First-principles data

formula	space group	system	method	remark	result	measured
Lu₂ScAlO₆	#146	-	PBEsol	doubtful	lattice constant c 14.04 angstrom	-
CrSi2	I4/mmm	-	PBE	doubtful	DOS within ~0.2 eV of EF 0.106 states/eV per atom	-
HfSnS4	Imma	-	LDA	doubtful: the gap is so narrow that the bands may be crossed or inverted	calculated bandgap energy 0.07 eV	-
CuS(001)	#63	d_slab = 21.1 Å	PBE	doubtful: it includes the strain energy of another functional's geometry	γ_surf 0.79 J/m²	-
AlBN₂	-	(11-20)-oriented slab, ~7 Å thick ({110} of the parent cubic lattice), outermost Al replaced by As	HSE03	-	ionisation energy 6.28 eV	-
MgBeO₂(11-20)	#156	d_slab = 4.5 Å	SevenNet-l3i5 (machine-learned potential)	-	γ_surf 0.77 J/m²	-
In₂Ga₃AlSb₃As₃	#8	-	r2SCAN+rVV10	doubtful: it includes the strain energy of another functional's geometry	energy relative to the composition-weighted average of In₂Ga₃AlAs₆ and In₂Ga₃AlSb₆ in their Cm forms 24.33 meV atom⁻¹	-
CsCl-type LiHg	#221	-	LDA	-	enthalpy of formation -0.47 eV atom⁻¹	formation enthalpy = -20.8 kcal/mol, or -0.451 eV/atom
Ta₂O₅	#55	zirconium at the tantalum position (ZrTa), 1 in every 8 substituted	PBEsol	-	calculated max. energy gap near EF 2.969 eV; calculated E_gap (HOMO-LUMO) 0.000 eV	undoped Ta2O5 (phase not stated): band gap = 3.9 eV
VMn	Pm-3m	(110) surface, 4.1 Å film	PBEsol	doubtful	calculated bandgap energy 0.00 eV	-
Mo₃Se₂S₄	-	2D form	PBEsol	-	ionisation energy 5.74 eV	-
LaBiOSe2	P4/nmm	-	HSE06@PBE	-	calculated direct band gap 0.932 eV	-
Na2In3Sn2Pb	Pmmm	-	PBE+D3(BJ)	doubtful: it includes the strain energy of another functional's geometry	energy relative to the composition-weighted average of Na₂In₃Pb₃ and Na₂In₃Sn₃ in their Pmmm forms 2.404 meV atom⁻¹	-
InAl₂N₃	#36	-	r2SCAN	-	bulk modulus 184 GPa	-
Ga₄As₃N	#215	-	r2SCAN	doubtful: it includes the strain energy of another functional's geometry	energy relative to the composition-weighted average of GaAs and GaN in their F-43m forms 217.8 meV atom⁻¹	-
Sn₂GeSe₆	#162	neutral tin-on-selenium antisite (SnSe), 27 atoms per supercell, pure elements as reference	PET-MAD-S 1.6+D3(BJ) (machine-learned potential)	-	formation energy 0.71 eV	-